Simulation summary

formula & space group & system & functional & density of states within about 0.4 eV of the Fermi energy [states/eV per atom] \\
\hline
C2 Ge4 Si5 Sn1 & P1 & neutral vacant C site (next to 3 Si and 1 Sn), 24-atom host supercell & GFN1-xTB (tight binding) & 0.243 \\